bare monoclinic HfO2(001), O atom (in C5H7O2; bonded to C, and to Hf of the surface; accepting an H bond from O) of reacted acetylacetone (enol) (split into C5H7O2 (on Hf) and H (on O)), coverage 0.95 per nm² by r2SCAN+rVV10 (remark: the surface is metastable, as it has a lower form; other products may be lower) -> O-C bond distance 1.29 Å, O(adsorbate)-Hf(surface) bond distance 2.14 Å, r(H···A) as hydrogen-bond acceptor from O–H 1.76 Å, vertical position with respect to the top non-H surface atom prior to adsorption 0.8 Å
α-Al2O3 (R-3c), interstitial Al, charge 0, spin 1/2, about C3 symmetry, nucleus: O with 4 Al at 1.83 to 2.02 Å, 3.67 Å from the atom with the most spin, mean of 3 alike by r2SCAN on HSE06 geometries (remark: the state is in doubt; in a test radical the isotropic part was over 25% off the all-electron value) -> Fermi contact hyperfine coupling a_iso of ¹⁷O -4.83 MHz, ¹⁷O anisotropic HFCC A_aniso (A∥ = A_iso + 2A_aniso) -0.41 MHz